* MgZn2Cd3O6 (Cm): AM05+U (remark: doubtful: it includes the strain energy of another functional's geometry) alloy formation enthalpy from the Cm parent compounds MgZn5O6 and MgCd5O6 20.79 meV atom⁻¹